Computed values

We ran r²SCAN on r²SCAN+rVV10 geometries on a surface Hf atom (bonded to 7 O; 2.0 Å below the adsorbate-free surface's top heavy atom) beside intact adsorbed Hf(NMe2)4 on hydroxylated monoclinic (-111) HfO$_{2}$ with surface densities of 2.3 × 10¹⁴ cm⁻² terminal OH, 2.3 × 10¹⁴ cm⁻² bridging OH and 2.3 × 10¹⁴ cm⁻² H$_{2}$O (adsorption density 0.76 nm⁻²) (remark: at best metastable, as a reacted form is lower; a bond of the surface opens) and found that its Hf Bader charge (ground state) is 2.67 e and its atoms-in-molecules (AIM) charge on Hf with the core vacancy present and its charge counted is 2.82 e.